First-principles data

r2SCAN+rVV10 run on rhombohedral ordered AlTe₀.₅Se₀.₅ (R3m) finished: average electron effective mass = 0.41 m0
PBE run on NaHTa2O6 (R3) (remark: doubtful) finished: average electron effective mass = 1.96 m0
PBE run on orthorhombic ZrWO₅ (zirconium tungsten oxide) (Pmm2), P = 20 GPa finished: average electron effective mass = 0.61 m0
PBE+D3(BJ) run on monoclinic LiAuI₄ (lithium gold iodide) (P2₁/c), +1.5% biaxial strain parallel to (001) finished: average electron effective mass = 0.53 m0
r2SCAN run on orthorhombic ZnSiN2 (Pna21), +0.5% biaxial strain in the (001) plane finished: average electron effective mass = 0.34 m0
PBE run on molybdenum(IV) telluride, freestanding sheet finished: average electron effective mass = 0.56 m0
PBE+D3(BJ) run on rhombohedral ordered InSe₀.₇₅S₀.₂₅ (R3m), under biaxial strain of -2.4% in the (0001) plane, other dimensions fixed finished: average electron effective mass = 0.09 m0
r2SCAN run on Li5PO (F-43m) finished: average electron effective mass = 0.21 m0